HSE06 gives tetragonal TaCo4Al5 in P4/mmm, #123 a lowest zone-center optical phonon frequency (negative if imaginary) of 78.32 cm⁻¹.
rev-vdW-DF2 gives In2TeSe in P3m1 a lowest zone-center optical phonon frequency (negative if imaginary) of 20.53 cm⁻¹.